r2SCAN with spin–orbit coupling run on Ni2CoGa (space group I4/mmm, #139) finished: magnetocrystalline anisotropy K = -0.44 MJ/m³, E_MCA = -0.12 meV per magnetic atom
r2SCAN with spin–orbit coupling run on CsMo(SO4)2 (space group P-3, #147) finished: magnetocrystalline anisotropy K = -0.046 MJ/m³, E_MCA = -0.054 meV per magnetic atom